Task: estimate the r2SCAN result for Sr4NF5 (Immm) (at 300 K).
Answer: median group speed of heat-carrying modes in the direction of poorest heat conduction 1.9 km s⁻¹ and median relaxation time τ of the heat carriers in the most thermally resistive direction 12 ps

Task: estimate the r²SCAN+U result for orthorhombic MnGaAlO4 (Cmcm, #63) (T = 600 K).
Answer: median velocity of phonons carrying heat along the best-conducting direction 3.5 km s⁻¹ and τ_median of heat carriers along the axis of largest κ 3.3 ps

Task: estimate the r²SCAN+U+rVV10 result for monoclinic Mn2PdO6 (C2/m, #12) (T = 300 K).
Answer: median velocity of phonons carrying heat along the best-conducting direction 3.8 km s⁻¹ and τ_median of heat carriers along the axis of largest κ 21 ps

Q: What does r²SCAN+rVV10 give for hexagonal Ca3BiN (P63/mmc, #194) (T = 600 K)?
A: The median velocity of phonons carrying heat along the best-conducting direction is 3.2 km s⁻¹ and the τ_median of heat carriers along the axis of largest κ is 1.6 ps.

Q: What does r2SCAN give for sanbornite (BaSi2O5) (T = 600 K)?
A: The median velocity of phonons carrying heat along the best-conducting direction is 1.8 km s⁻¹ and the τ_median of heat carriers along the axis of largest κ is 0.57 ps.

Task: estimate the r²SCAN+rVV10 result for MnSbSe2Br (Pnma) (at 300 K).
Answer: median group speed of heat-carrying modes in the direction of poorest heat conduction 1.3 km s⁻¹ and median relaxation time τ of the heat carriers in the most thermally resistive direction 15 ps

Q: What does r2SCAN give for Tl2Au4S3 (Pmmn) (at 300 K)?
A: The median velocity of phonons carrying heat along the best-conducting direction is 0.91 km s⁻¹ and the τ_median of heat carriers along the axis of largest κ is 2.7 ps.

Q: What does r²SCAN+rVV10 give for monoclinic Sb2Se3 (P21/c, #14) (T = 300 K)?
A: The median velocity of phonons carrying heat along the best-conducting direction is 1.4 km s⁻¹ and the τ_median of heat carriers along the axis of largest κ is 15 ps.